First-principles data

In3AsSb2 [P3m1], neutral Sb vacancy (site 4 of 4), 36-atom cell, from the pure elements
functional: DFT-PBEsol
remark: doubtful
ΔEf: 2.0 eV

Au3Ba2Ga4Pd [No. 115], neutral Ga vacancy (site 1 of 3), 30-atom cell, μi = μi(pure element)
functional: r²SCAN+SOC
remark: doubtful: it includes the strain energy of another functional's geometry
ΔEf: 1.0 eV

Ag7Au4 [No. 187], neutral Au-on-Ag antisite defect (11-fold site), 33-atom cell, Au-rich growth conditions
functional: DFT-HSE06
remark: doubtful: it includes the strain energy of another functional's geometry
ΔEf: 0.0 eV

NiSi3Zr2 [No. 69], neutral Si vacancy (site 2 of 2), 24-atom cell, μi = μi(pure element)
functional: DFT (LDA)
remark: doubtful: it includes the strain energy of another functional's geometry
ΔEf: 2.4 eV

MgNZr3 [No. 63], neutral N interstitial, 30-atom cell, μi = μi(pure element)
functional: DFT-PBEsol
ΔEf: -2.9 eV

Cu2LuO4 [No. 88], neutral Lu vacancy, 28-atom cell, μi = μi(pure element)
functional: DFT-r2SCAN
ΔEf: 11.5 eV

Pb6STe5 [No. 2], neutral Pb vacancy (next to 2 S and 4 Te), 24-atom cell, μi = μi(pure element)
functional: AM05
remark: doubtful: it includes the strain energy of another functional's geometry
ΔEf: 1.9 eV

H6K2O6Sn [No. 148], neutral Sn vacancy, 60-atom cell, μi = μi(pure element)
functional: DFT (LDA)
remark: doubtful: it includes the strain energy of another functional's geometry
ΔEf: 8.3 eV

ordered In0.5Ga0.5S [No. 186], neutral Ga-on-In antisite defect, 32-atom cell, μi = μi(pure element)
functional: MACE-MPA-0+D3(BJ) (machine-learned potential)
ΔEf: -0.3 eV

Ba2AuIn3Al4 [P-4m2], neutral Ba vacancy, 30-atom cell, from the pure elements
functional: PET-MAD-S 1.6 (machine-learned potential)
ΔEf: 3.3 eV

MgPb7Se8 [No. 2], neutral interstitial Cu atom, 32-atom cell, μi = μi(pure element)
functional: MACE-MPA-0 (machine-learned potential)
ΔEf: 0.9 eV

AgPtSc [No. 129], neutral Sc-on-Ag antisite defect, 24-atom cell, μi = μi(pure element)
functional: DFT-PBEsol
ΔEf: 0.4 eV

VWIr2 [P4/mmm], neutral Ir-on-V antisite, 32-atom cell, from the pure elements
functional: SevenNet-0 (machine-learned potential)
ΔEf: 0.2 eV

Pt2S2Se4Ti [No. 164], neutral Pt-on-Ti antisite defect, 36-atom cell, μi = μi(pure element)
functional: MACE-MPA-0 (machine-learned potential)
remark: doubtful: it includes the strain energy of another functional's geometry
ΔEf: 3.4 eV

CuScY [No. 129], neutral Cu-on-Sc antisite defect, 24-atom cell, μi = μi(pure element)
functional: r²SCAN+SOC
remark: doubtful: it includes the strain energy of another functional's geometry
ΔEf: 0.8 eV

Li5HF4 [R-3m], neutral Li vacancy (site 2 of 3), 40-atom cell, from the pure elements
functional: DFT-PBEsol
ΔEf: 3.9 eV

Sr4MgZn3 [Pmm2], neutral Zn vacancy (7-fold site), 32-atom cell, from the pure elements
functional: DFT-r2SCAN
ΔEf: 0.6 eV

CaRhAl11 [P-1], neutral C interstitial, 26-atom cell, from the pure elements
functional: vdW-DF3-opt1
remark: doubtful: it includes the strain energy of another functional's geometry
ΔEf: 0.2 eV

Ag12In3Sn [No. 69], neutral Ag-on-In antisite defect (site 1 of 2), 32-atom cell, μi = μi(pure element)
functional: PET-OMat-S (machine-learned potential)
ΔEf: 0.0 eV

Au14InPd [No. 38], neutral Au vacancy (site 1 of 7), 32-atom cell, μi = μi(pure element)
functional: DFT-HSE06
remark: doubtful: it includes the strain energy of another functional's geometry
ΔEf: 0.5 eV

AsBaO6V [No. 149], neutral O vacancy, 27-atom cell, μi = μi(pure element)
functional: DFT-r2SCAN
remark: doubtful
ΔEf: 2.2 eV

ordered Sn0.25Si0.25Ge0.5 [No. 21], neutral Sn-on-Ge antisite defect (site 1 of 2), 24-atom cell, μi = μi(pure element)
functional: DFT-r2SCAN
ΔEf: 0.4 eV

Cd3ZnSe3Te [R3m], neutral Te vacancy, 32-atom cell, from the pure elements
functional: DFT-r2SCAN
ΔEf: 2.5 eV

Ba6S5Te [No. 12], neutral interstitial H atom, 36-atom cell, μi = μi(pure element)
functional: DFT-PBEsol
ΔEf: 1.4 eV

Hf3NbTi2C6 [C2/m], neutral Nb-on-Hf antisite (site 1 of 2), 24-atom cell, from the pure elements
functional: PET-OMat-S (machine-learned potential)
ΔEf: 0.7 eV

HfNSnZr [No. 187], neutral Sn-on-Zr antisite defect, 32-atom cell, μi = μi(pure element)
functional: r²SCAN+rVV10+SOC
remark: doubtful: it includes the strain energy of another functional's geometry
ΔEf: 4.1 eV

Ni6Pt5 [No. 1], neutral Pt-on-Ni antisite defect (site 5 of 6), 33-atom cell, Ni-rich growth conditions
functional: DFT-PBEsol
ΔEf: 0.2 eV

Rh2Sr3Zn [No. 167], neutral Zn vacancy, 24-atom cell, μi = μi(pure element)
functional: PET-OMAD-S (machine-learned potential)
ΔEf: 1.3 eV

ordered Ta0.125Nb0.875P [No. 35], neutral Nb vacancy (site 1 of 4), 32-atom cell, μi = μi(pure element)
functional: r²SCAN-L
remark: doubtful: it includes the strain energy of another functional's geometry
ΔEf: 4.3 eV

ordered MgIn1.5Ga0.5O4 [No. 166], neutral Ga-on-In antisite defect, 56-atom cell, μi = μi(pure element)
functional: DFT-r2SCAN
ΔEf: -0.7 eV

Y2Au2Si3 [P21/m], neutral Au-on-Si antisite (3-fold site), 28-atom cell, from the pure elements
functional: DFT-PBEsol
remark: doubtful
ΔEf: -0.3 eV

RbK2IrH6 [Fm-3m], neutral H vacancy, 30-atom cell, from the pure elements
functional: DFT-r2SCAN
ΔEf: 1.5 eV